Simulation summary

Formula	Space group	Case	Method	Volume per atom [Å³ per atom]
tetragonal HfZrO4	No. 115	+1.2% equibiaxial strain in (001)	DFT-PBE	11.7